First-principles data

- Co2YSi (No. 166): PBE magnetic moment 0.00 Bohr magnetons per atom
- ordered MnSe0.5S0.5 (No. 166): PBE volume 18.1 Å³ per atom
- CoO (P63/mmc): r2SCAN+U calculated density 6.42 g/cc, energy relative to competing phases 28 meV/atom [observed: CoO (rock salt, Fm-3m): density 6.44 g/cm³ (303 K, X-ray density)]
- PdLaO3 (No. 167), double counting: following, kelvin: 600: PBEsol+DMFT at 600 K proportion of states on the magnetic ions at the poorer edge of the DMFT band gap, defined as 0 if the gap is absent or set by a broad band 0.0 %
- PtLi2 (No. 191): r²SCAN shear modulus G 22 GPa, modulus of elasticity 59 GPa
- KPtTl3 (Pm-3m): PBE formation energy -0.05 eV/atom
- pyrite-type SiP2 (No. 205), spin-unpolarized: PBE calculated density 3.16 g/cc, cohesive energy per atom 3.98 eV/atom, total DOS at the Fermi energy 0.14 per eV per atom
- Al2Ca5S8 (No. 81): r²SCAN magnetic moment 0.00 Bohr magnetons per atom
- Sn2Ga4Mn6Ca (No. 38): r²SCAN max. atomic moment 3.57 μ_B, magnetisation μ_0M 0.00 T, Fermi-level spin polarization magnitude 0.0 %, energetic preference for ferromagnetism over the lowest-lying alternative ordering -90 meV per magnetic atom
- antiperovskite PbSc3B: PBE magnetic moment 0.00 Bohr magnetons per atom
- Cu2NiGd (No. 166): PBE magnetic moment 0.00 Bohr magnetons per atom
- RbCl3 (No. 180): HSE06 theoretical energy gap 3.38 eV
- FeMnLu2O6 (No. 14): r²SCAN volume 10.9 Å³ per atom
- MnCa2O4 (No. 139): r2SCAN+U calculated density 4.11 g/cc, energy relative to competing phases 7 meV/atom [observed: density 4.067 g/cm³ (K2NiF4 type, powder, 298 K, from measured lattice constants, X-ray density)]
- WNiPb2O6 (No. 225): r2SCAN+U volume 12.6 Å³ per atom
- VFe2LiS4 (No. 42): r2SCAN+rVV10 max. atomic moment 2.88 μ_B, magnetisation μ_0M 0.00 T, energetic preference for ferromagnetism over the lowest-lying alternative ordering -48.1 meV per magnetic atom